First-principles data

The (101) surface plane of tetragonal Sc5Pd4Au (#123) (12.8 Å thick film) was studied in GGA-PBEsol, where its E_surf equals 1.73 J m⁻².
The (110) surface plane of tetragonal Ni2GaSi (#123) (5.9 Å thick film) was studied in GGA-PBEsol, where its E_surf equals 1.21 J m⁻².
Within PET-OMAD-S (machine-learned potential), hexagonal Sr6RhSb2 (#189) is found to have a Hill-averaged shear modulus GH of 18.55 GPa, an E_Hill of 46.57 GPa, a C11 of 54.46 GPa, a C12 of 20.25 GPa, a C13 of 21.07 GPa and a C33 of 51.44 GPa.
Within r²SCAN, the (10-10) surface plane of trigonal Hf2VN3 (#164) (10.8 Å thick film) (remark: doubtful) is found to have a mean distance to the closest neighbouring atom of 2.068 Å, a film thickness t from the outermost nuclear positions of 9.772 Å and a minimum nearest-neighbour distance of 1.855 Å.
Within GGA-PBEsol, Zn substituting for Al (site 2 of 4) in Sr2Ga3Al5 (C222) (1 in 15) is found to have a density of states within about 0.4 eV of the Fermi energy of 0.263 states/eV per atom.
Within r²SCAN, the (0001) surface plane of rhombohedral Ag2ZrCl6 (#148) (11.7 Å thick film) is found to have an E_surf of 0.03 J m⁻².
Within PBEsol+D3(BJ), tetragonal BeHgS2 (#122) is found to have a me* of 0.21 mₑ.
Within AM05, hexagonal SrPt2Zn3 (#191) is found to have a density of states within about 0.4 eV of the Fermi energy of 0.361 states/eV per atom.